LaY5Nb2O14 (space group C2/m) | PBEsol (remark: doubtful: it includes the strain energy of another functional's geometry) | formation energy -3.43 eV/atom